DFT results

We ran DFT-r2SCAN on the (110) surface plane of CuNb2Ti (P4mm) (6.9 Å film) and found that its density of states within about 0.2 eV of the Fermi level is 0.996 states/eV per atom.
We ran DFT-r2SCAN on the (10-11) surface plane of Co6VGe6 (P6/mmm) (3.7 Å film) and found that its density of states within about 0.2 eV of the Fermi level is 0.656 states/eV per atom, its spin polarisation near the Fermi level is 8.18 % and its largest spin moment on one atom is 2.153 μB.
When the (110) surface of MnRu2As (Fm-3m) (6.3 Å film) is calculated with DFT (LDA), the density of states within about 0.2 eV of the Fermi level is 0.748 states/eV per atom, the spin polarisation near the Fermi level is 22.35 % and the largest spin moment on one atom is 3.280 μB.
When the (10-10) surface of LaNiIn (P-62m) (6.4 Å film) is calculated with DFT-PBEsol, the density of states within about 0.2 eV of the Fermi level is 0.836 states/eV per atom.
We ran DFT-r2SCAN on a (001) slab of MoNb2Ti4 (about 12 Å thick ({11-20} on the underlying hexagonal axes), with Cr for the outermost Nb) and found that its density of states within about 0.2 eV of the Fermi level is 1.341 states/eV per atom.
We ran r²SCAN+SOC on the (110) surface plane of AuYMg2 (Cmcm) (12.1 Å film) and found that its density of states within about 0.2 eV of the Fermi level is 0.617 states/eV per atom.
When the (001) surface plane of Ag2PO4 (Fddd) (14.8 Å film) is calculated with SOGGA, the density of states within about 0.2 eV of the Fermi level is 0.485 states/eV per atom.
We ran DFT-PBEsol on RuO2 (C2/m) and found that its density of states within about 0.2 eV of the Fermi level is 0.536 states/eV per atom.
We ran r²SCAN+SOC on Zr6Ga2Al (P-62m) and found that its density of states within about 0.2 eV of the Fermi level is 1.081 states/eV per atom.
We ran DFT-HSE06 on the (101) surface plane of NiGe4 (P4/nbm) (7.6 Å film) (remark: doubtful) and found that its density of states within about 0.2 eV of the Fermi level is 0.225 states/eV per atom.
We ran WC on the (11-20) surface plane of SnAgSc (P-6m2) (11.7 Å film) and found that its density of states within about 0.2 eV of the Fermi level is 0.798 states/eV per atom.
We ran DFT (LDA) on Ir2SrSi2 (I4/mmm) and found that its density of states within about 0.2 eV of the Fermi level is 0.274 states/eV per atom.
We ran DFT-HSE06 on BiAu2Pd2 (P4/mbm) and found that its density of states within about 0.2 eV of the Fermi level is 0.386 states/eV per atom.
We ran rMS-RPBEl on a (100) film of Ta4Ga2C (about 7 Å thick (on the ordered crystal's own axes), with Ti for the outermost Ta) and found that its density of states within about 0.2 eV of the Fermi level is 0.683 states/eV per atom.
We ran r²SCAN+rVV10 on the (10-10) surface of TiCu3Al2 (P63/mmc) (7.1 Å film) and found that its density of states within about 0.2 eV of the Fermi level is 0.626 states/eV per atom.
When a (10-10) slab of CaBa5 (about 13 Å thick ({11-20} on the underlying hexagonal axes), with La for the outermost Ba) is calculated with SOGGA, the density of states within about 0.2 eV of the Fermi level is 1.884 states/eV per atom.
We ran DFT-PBEsol on the (001) surface plane of SnIn8 (I4/mmm) (7.5 Å film) (remark: doubtful) and found that its density of states within about 0.2 eV of the Fermi level is 0.423 states/eV per atom.
We ran DFT (LDA) on the (010) surface plane of NiRu4 (Immm) (5.5 Å film) and found that its density of states within about 0.2 eV of the Fermi level is 1.671 states/eV per atom.
We ran DFT-PBEsol on MgRhZn (I4/mmm) and found that its density of states within about 0.2 eV of the Fermi level is 0.444 states/eV per atom, its elastic constant C11 is 94.59 GPa, its elastic constant C12 is 98.08 GPa, its elastic constant C13 is 71.88 GPa, its elastic constant C33 is 138.6 GPa and its elastic constant C44 is -6.62 GPa.
When the (100) surface plane of Nb2TaC3 (P4/nmm) (7.9 Å film) is calculated with SG4 (remark: doubtful), the density of states within about 0.2 eV of the Fermi level is 0.425 states/eV per atom.
We ran DFT (LDA) on the (10-10) surface of Ta2Ni3Al (P63/mmc) (12.6 Å film) and found that its density of states within about 0.2 eV of the Fermi level is 1.329 states/eV per atom.
We ran HSEsol on the (110) surface plane of CoSc5 (C2/m) (12.4 Å film) and found that its density of states within about 0.2 eV of the Fermi level is 0.837 states/eV per atom.
When the (10-10) surface plane of Al3Pd2IrY3 (P-62m) (12.1 Å film) is calculated with HISS, the density of states within about 0.2 eV of the Fermi level is 0.546 states/eV per atom.
When Ga4NP2Sb (P3m1) is calculated with DFT-r2SCAN, the density of states within about 0.2 eV of the Fermi level is 0.093 states/eV per atom.